Task: estimate the MS0 result for Ti₃VMoC₅ (space group Cm) (remark: doubtful: it includes the strain energy of another functional's geometry).
Answer: formation enthalpy -0.6 eV atom⁻¹

Task: estimate the DFT (r2SCAN) result for Sc₆Sn₂As (space group P-62m).
Answer: formation enthalpy -0.8 eV atom⁻¹